DFT results

HSE06 run on a regular C-C bond near the interface of SiO2 on the polar faces of 4H-SiC (model 4), 1.1 Å into the 4H-SiC from interface 1, the Si face, (0001), of 4H-SiC against SiO2, at a site bonded to 1 C + 3 Si (remark: one site in one model; one charge is only metastable; this method missed its lab check; includes rebonding) finished: E_opt(-2 → -1) above EV of 4H-SiC = 2.24 eV, Franck-Condon relaxation energy in charge state -1 after the vertical transition from -2 = 1.47 eV, mass-weighted atomic displacement on charge capture or emission, ΔQ (-1/-2) = 2.1 amu^½ Å